First-principles data

ZnHgCdSe₃ [#8] | Stillinger-Weber (force field) | wavenumber of the lowest-lying optical phonon at the Brillouin zone centre (negative if imaginary): 68.00 cm^-1
TiVLiSe₄ [#8], (010) surface, thickness t = 3.5 Å | DFT-LDA | magnetic moment: 0.29 Bohr magnetons per atom
Ga₂Ni₄La₂Ca [#12], (001) surface, thickness t = 8.0 Å | HSE06 hybrid DFT | electron work function: 2.43 eV
SnRh₂Y [#194], (101̄0) surface, thickness t = 11.5 Å | r2SCAN+D3(BJ) | mean density of states in a window of roughly ±0.2 eV centred on E_F: 0.637 states/eV per atom
CaInVF6 [P312], neutral F interstitial, 27-atom cell | CAM-B3LYP | calculated occupied-unoccupied gap: 0.000 eV | total spin moment per cell: 5 μ_B | maximum atom-resolved spin moment: 1.609 μ_B
Sn₄TaS₆Se₄ [#156], P_S (site 6 of 6), 1 of 18 replaced | HSE06+D3(BJ) | ΔE_sub: 2.34 eV
Nb6Mo2CoNi3Cu4 [Fmm2] | r2SCAN meta-GGA | mean density of states in a window of roughly ±0.4 eV centred on E_F: 0.859 states/eV per atom | spin polarisation of the electronic states near the Fermi level: 0.32 % | maximum atom-resolved spin moment: 1.449 μ_B
AlB₂PAs₂ [#44], neutral V_As, cell size N_atoms = 30 | SCAN+rVV10 | total spin moment per cell: 1 μ_B | maximum atom-resolved spin moment: 0.215 μ_B
chalcopyrite InAgSe₂ [#122], Co_In, 1 of 8 replaced | HSE06 hybrid DFT | calculated largest energy gap near the Fermi level: 0.964 eV | calculated occupied-unoccupied gap: 0.000 eV | total spin moment per cell: 2.001 μ_B | maximum atom-resolved spin moment: 2.440 μ_B [experiment: undoped InAgSe2 (chalcopyrite, I-42d): band gap 1.24 eV]
Pb₂Si₄CGe₅ [#146] | HSE06 hybrid DFT | calculated energy gap: 0.00 eV
CuAgW [#107], (100) surface, thickness t = 10.9 Å | r2SCAN meta-GGA | mean density of states in a window of roughly ±0.2 eV centred on E_F: 0.596 states/eV per atom
ZrKTe₂ [#160], Sb_Te (site 2 of 2), 1 of 14 replaced | HSE06 hybrid DFT | mean density of states in a window of roughly ±0.4 eV centred on E_F: 0.409 states/eV per atom
MgSrBaSi₂O₇ [#4] | mBJ | effective mass of electrons: 0.55 m0
Mo2C [R-3m], (11-20) surface, 10.4 Å film | BEEF-vdW | electron work function: 4.28 eV [experiment: Mo2C (phase not stated): work function 4.74 eV]
Al₃Ga₄P₃As₄ [#160] | DFT (PBEsol) | formation enthalpy: -0.40 eV/atom
tetragonal TiPbO₃, Ge_O (1-fold site), 1 of 18 replaced | HSE06 hybrid DFT | a-axis length: 3.805 Å | length of lattice vector c: 5.057 Å | d_avg (doped site to nearest atom): 2.437 Å | volumetric strain based on volume per atom: 7.878 %
Cd₂MgS₂Te [#8] | DFT (PBEsol) | K_0: 52 GPa
GaIn₂Mg₆ [#189], (101̄0) surface, thickness t = 13.9 Å | DFT (PBEsol) (remark: doubtful: the k-mesh, or the interpolation on it, may be too coarse) | mean density of states in a window of roughly ±0.2 eV centred on E_F: 0.338 states/eV per atom
CuBa₂Ge₂O₇ [#113], P_O (next to 2 Ge), 1 of 28 replaced | r2SCAN meta-GGA | ΔE_sub: 5.70 eV
AlRh₄La₂Ge₃ [#115], neutral V_Ge (4-fold site), 30-atom simulation cell, with respect to the elemental phases | HSE06 hybrid DFT (remark: doubtful: it includes the strain energy of another functional's geometry) | E_f: 1.82 eV
MgZn2S2Se [Imm2] | DFT (PBEsol) | K_0: 66 GPa
stannite-type HgCu₂GeS₄, In_Hg, 1 of 4 replaced | DFT (PBEsol) | calculated occupied-unoccupied gap: 0.000 eV
NaAgN2O4 [Fdd2], (010) surface, 8.3 Å film | r2SCAN meta-GGA | conduction band minimum below the vacuum level: 4.15 eV
SnPtMg [#189], (101̄0) surface, thickness t = 4.3 Å | r2SCAN+D3(BJ) (remark: doubtful) | mean density of states in a window of roughly ±0.2 eV centred on E_F: 0.331 states/eV per atom
orthorhombic Cu₂GeSe₃, Au_Ge, 1 of 5 replaced | r2SCAN+SOC (remark: doubtful: it includes the strain energy of another functional's geometry) | ΔE_sub: 0.85 eV
Hf₂CSi [#194], (112̄0) surface, thickness t = 8.1 Å | HISS (remark: doubtful: it includes the strain energy of another functional's geometry) | surface energy σ: 2.39 J m-2
half-Heusler HfPtPb [F-43m] | DFT (PBEsol) | atomic volume: 21.8 Å3/atom
VMgO₃ [#63], C_O (4-fold site), 1 of 18 replaced | r2SCAN+D3(BJ)-ATM | calculated largest energy gap near the Fermi level: 0.803 eV | calculated occupied-unoccupied gap: 0.803 eV
LiCu2AgCl4 [I-4] | PET-OMAD-S (machine-learned potential) | atomic volume: 20.4 Å3/atom
Al₃Zr₅ [#140], (101) surface, thickness t = 9.6 Å | DFT (PBEsol) | surface energy σ: 1.82 J m-2
Sr2YS3 [P-3m1], neutral Xe interstitial, 24-atom cell, from the pure elements | DFT (PBEsol) | E_f: 7.38 eV
GaBAl₃N₅ [#8] | PET-OMat-S (machine-learned potential) | highest zone-center phonon frequency of the computed cell: 914.0 cm^-1